DFT results

- alpha-Ge, In–C defect pair (InGe–CGe), at the measured lattice, charge -1, atom: Ge with 1 C at 2.05 Å and 3 Ge at 2.48 to 2.51 Å, 2.1 Å from the defect: r2SCAN ΔSCF (remark: such values missed their lab check; one k-point can split like atoms by about 0.3 eV) core-level Ge 2p binding-energy shift (relative to the perfect crystal) 0.11 eV, initial-state part of the Ge 2p shift (relative to the perfect crystal) 0.03 eV, final-state (screening) part of the Ge 2p shift (relative to the perfect crystal) 0.08 eV
- A-type La2O3, vacancy–Ge defect pair (VO–GeLa), charge +3, on the O site with 6 La at 2.73 Å and the O site with 4 La at 2.37 to 2.45 Å, atom: Ge with 4 O at 1.78 to 1.80 Å, part of the defect: HSE06 ΔSCF on r2SCAN geometries (remark: such values missed their lab check) core-level Ge 2p binding-energy shift (relative to Ge on La's site at charge +1) 0.12 eV